Calculated properties

orthorhombic Ir5Co3 (space group Cmmm, orthorhombic); PBEsol; electronic density of states near the Fermi level (within about 0.4 eV): 1.333 states/eV per atom; spin polarization near the Fermi level: 0.46 %; largest atomic spin magnetic moment: 1.142 μB